Calculated properties

At the r2SCAN, without spin-orbit coupling, over all directions level, K4TeO5 (I4) shows a mean electron mass of 0.63 electron masses.